| Crystal | Space group | Functional | Result |
|---|---|---|---|
| La3Ru8B6 | Fmmm, orthorhombic | r2SCAN meta-GGA | mean net atomic charge of La from Bader analysis 1.48 e; mean net atomic charge of Ru from Bader analysis -0.31 e; mean net atomic charge of B from Bader analysis -0.33 e |
| CuFe2O2(PO4)2 | P21/c | HSE06 hybrid DFT | max. abs. magnetic moment per Fe atom (within atomic spheres) 3.81 Bohr magnetons; max. abs. magnetic moment per Cu atom (within atomic spheres) 0.16 Bohr magnetons |
| TlPd2F8 | C2/c, monoclinic | r2SCAN meta-GGA | density of states at the Fermi energy including spin-orbit interaction 0.20 per eV per atom |
| B20 CoSi | P213 | r2SCAN meta-GGA | plasma frequency 0.88 eV; RMS Fermi velocity 1.49 ×10⁵ m/s; electrical resistivity times electron MFP 114 ×10⁻¹⁶ Ω m² |